According to DD-RSH-CAM, a substitutional Sc impurity at the Zr site (Sc_Zr) in HfZrO4 (HZO) in P-1 (an ordered alloy) (remark: less sure for a partly filled d or f shell; this method missed its lab check) has a (2+/+) CTL above the VBM of 1.08 eV, a (2+/+) CTL below the CBM of 5.45 eV, a (+/-) CTL above the VBM of 1.69 eV and a (+/-) CTL below the CBM of 4.84 eV.

At the r2SCAN molecular dynamics level, the recoil ejection of Cl from the surface of rearranged form of amorphous InGaZnO4 with OH, then modified (added HCl: 0.9 per nm²) (kick along the outward normal to the Cl atom, which has 1 Cl-In bond to the surface and is outermost, 1.16 nm² cell at 0 K, one trajectory after a recoil of 4.817 eV) (remark: a learned potential made the glass) shows a normal component of the Cl kinetic energy after 10.3 fs of 4.28 eV, a normal component of the Cl kinetic energy after 22.3 fs of 3.37 eV, a normal component of the Cl kinetic energy after 34.3 fs of 2.67 eV, a normal component of the Cl kinetic energy after 47.8 fs of 2.12 eV and a normal component of the Cl kinetic energy after 62.8 fs of 1.71 eV.

According to PBEsol on r2SCAN+rVV10 geometries, a polar o-phase (Pca21) HfO2 (001) film with 6 layers of metal ions and vacuum on both sides (polar axis c, with 1 × (O replaced by 2 F) on each face per 26 Å² cell, faces named by its polarization as cut) (remark: not checked against measurements; the film left that phase as it relaxed, and what it became depends on the search) has a slab excess energy over the bulk crystal and isolated HF and H2O at 0 K, divided by the combined area of both faces of -0.107 J/m^2, a formation energy relative to bulk monoclinic P21/c and gas-phase HF and H2O at 0 K of 30.7 meV per cation and a vacuum level difference between the polar faces (positive minus negative) of 0.00 eV.

According to LAK ΔSCF on r2SCAN geometries, an O atom (neighbours Ga at 1.81 Å (which has 3 O), Zn at 1.95 Å (4 O), In at 2.14 Å (5 O); 1.96 Å from the defect) at an O vacancy holding one H (charge +1; as H on metal; the missing O was bonded to 1 In, 2 Ga and 1 Zn; nearest metals Ga at 1.8 Å, Zn at 2.2 Å, In at 2.4 Å, Ga at 3.1 Å and Zn at 3.5 Å) in amorphous mixed oxide of indium, gallium and zinc in the atomic proportions 2:3:1 (remark: not checked against measurements; a learned potential made the glass; includes a lasting rearrangement of the glass; without the cell's charged background, about 0.2 eV higher per unit of positive charge) has an O 1s core-level shift (CLS) from the mean O binding energy in the pristine film of -0.21 eV.

At the r2SCAN+rVV10 level, O2 adsorbed on hydroxylated α-Al2O3(0001), with 5.1 terminal OH and 5.1 bridging OH per nm² (coverage 0.73 per nm², intact) shows a surface deformation energy of 0.02 eV, an adsorbate deformation energy of 0.00 eV, a ΔE_int of the deformed adsorbate and slab of -0.14 eV, a nonlocal dispersion contribution to the adsorption energy of -0.10 eV, a ΔZPE_ads of 0.02 eV and a highest harmonic ν̃ of the adsorbate of 1625 cm-1.

At the r2SCAN level, tetragonal TiO2 (titanium dioxide) in P42/mnm (rutile-type structure, in shear on (110) along [001], other stresses relaxed) shows a lowest phonon frequency at 1.4% shear strain (small-supercell wavevectors, translational modes excluded, negative if imaginary) of 1.37 THz.

According to RPBE, boundary diffusion of In in hcp Ru along the (10-11)[1-210] symmetric tilt boundary (remark: the same calculation in r2SCAN missed its lab check) has a total activation energy for diffusion along [1-210] of 3.30 eV, a total activation energy for diffusion along [10-1-2] of 3.99 eV, an activation energy in the easiest direction minus the bulk value of -1.14 eV and an activation energy in the easiest direction minus the bulk value, plus the segregation energy of -1.47 eV.

According to HSE06, interstitial hydrogen close to the interface of o-HfO2(100) with amorphous SiO2 (0.9 Å into the amorphous SiO2 from interface 1, bonded to 1 O at charge +1, bonded to 1 Si at charge -1) (remark: one site in one model) has a net spin magnetic moment in charge state +1 of 0.00 μ_B, a closest-neighbor bond length of the H atom, to O, charge state +1 of 0.966 angstrom and an IAO charge on the hydrogen atom (q = +1) of 0.42 e.

At the transition-state theory on RPBE//r2SCAN+rVV10 level, the etch step Cl2(g) → Cl (on a further Ge) + Cl (on a further Si), with the surface's Ge-Si parted (the first reaction of Cl2 near the Si-Ge dimer bond of (*GeH)(*Si)2SiH) on Si0.5Ge0.5(100)-(2×1), with one H on each dimer atom (at a site with one Si that starts bonded to H at 1.49, Si at 2.35, Si at 2.36 and Ge at 2.46 Å, 1.22 nm² cell) (remark: r2SCAN+rVV10 missed its lab check on barriers; a lower path may exist; another bond may react more easily; one random arrangement of the alloy) shows a log10(r/s⁻¹) for barrier crossing per vacant site from the gas at 1 Torr and 25 °C of -5.9, a log10(r/s⁻¹) for barrier crossing per vacant site from the gas at 1 Torr and 250 °C of -2.4 and a log10(r/s⁻¹) for barrier crossing per vacant site from the gas at 1 Torr and 600 °C of -0.4.

At the r2SCAN+rVV10 level, the band of the rock of CH3 bonded to Si (the highest in wavenumber of 3 such; one mode per cell) at the reacting site after the step O-H* + HfCl4 → O-HfCl3* + HCl on (101)-oriented α-cristobalite SiO2 with 2.4 O–TMS and 2.4 OH surface groups per 100 Å² (1.6 nm² cell) (remark: not checked against measurements; one of several forms of this termination; the product may have lower forms) shows an integrated IR absorption intensity per cell, polarised along the surface normal of 13 km/mol.

At the RPBE at r2SCAN's lattice level, a Si–Cd defect pair (Si_Ga–Cd_Ga) in GaN (gallium nitride) (charge 0, C1 symmetry, local vibrational mode: the highest of 10 found about its light atoms, mainly a stretch of N-Si) (remark: the defect has a further local mode, which wasn't calculated) shows a mode frequency (harmonic) of 855 cm-1.

At the rev-vdW-DF2 level, dissociation of adsorbed AlBrCl2 into AlBrCl* and Cl* on Al-terminated ZrAl3(110) (D0₂₃ structure) shows a TS Al···Cl distance (bond cleavage) of 2.97 angstrom, an imaginary frequency of the transition state (magnitude, rigid slab) of 79 cm-1, a net atomic Bader charges summed over the adsorbate in the transition state of -1.45 e and a ΔZPE‡ (forward) of -0.01 eV.